Calculated properties

- Hf3Zr2C2N3 (I4mm), (110) surface, 4.6 Å film: r2SCAN nearest-neighbor distance averaged over all atoms 2.210 Å, film thickness measured between the outermost atomic centers 2.382 Å, smallest interatomic separation 2.124 Å
- (11-20)-oriented rhombohedral Sc$_4$Ag$_2$ZnGa surface (R-3m), film thickness 4.7 Å: r2SCAN nearest-neighbor distance averaged over all atoms 2.772 Å, film thickness measured between the outermost atomic centers 2.545 Å, smallest interatomic separation 2.721 Å